Simulation summary

an O vacancy near the interface of SiO2 on the polar faces of 4H-SiC (model 3), 0.6 Å into the amorphous SiO2 from interface 2, the C face, (000-1), of 4H-SiC against SiO2, total charge 0, reaction: Si-C + HF → Si-F + H-C
functional: r²SCAN + harmonic transition-state theory
remark: one path at one site in one model; may include a change elsewhere in the stack; only H's modes are counted, with one too many at the saddle; no tunnelling; not checked against measurements
deuterium kinetic isotope effect (k_H/k_D) on the forward rate constant at 125 °C: 2.7
deuterium kinetic isotope effect (k_H/k_D) on the forward rate constant at 400 °C: 1.7
reverse-rate isotope ratio, H over D, at T = 125 °C: 2.6
reverse-rate isotope ratio, H over D, at T = 400 °C: 1.6